Calculated properties

| Crystal | Symmetry | System | Functional | Remark | E_ads(dissociated CO₂, adjacent fragments, RPBE) [eV] |
|---|---|---|---|---|---|
| trigonal ordered GaGe₀.₅Si₀.₅Sb | P3m1, #156 | (01-11) face | RPBE | on the GaSiSb side of (01−11), next to Si | -0.29 |